Simulation summary

Calculations on a slab model of the (001) surface of Zr<sub>3</sub>NbBi (ca. 11 Å thick, in the ordered crystal's own setting) with DFT-r2SCAN yield a calculated VBM–CBM gap of 0.00 eV. With DFT-r2SCAN, we obtain for the (110) surface of Mn4CoAl5 (P4/mmm) (5.8 Å film) a surface energy of 1.80 J/m².